Ru$_2$Rh (I4/mmm, No. 139) | DFT (LDA) | D(E) averaged from about 0.2 eV below to about 0.2 eV above E$_F$ 0.987 states/eV per atom | Fermi velocity averaged over the Fermi surface 5.274 10⁵ m/s